Simulation summary

Task: estimate the LAK on r2SCAN geometries result for an O atom (bonded to 1 Ga and 2 Zn; to 1 Ga and 3 Zn without the defect; 3.63 Å from the defect) at interstitial H (charge -1; as a hydroxyl; nearest metals In at 2.5 Å, Ga at 2.6 Å, Ga at 2.7 Å, In at 2.8 Å and Ga at 2.9 Å) in glassy InGaZnO4 (remark: such values missed their lab check; a learned potential made the glass; metals trap two of the electrons, and in HSE06 such forms are almost never as stable as charge +1).
Answer: C_Q(¹⁷O) 4.55 MHz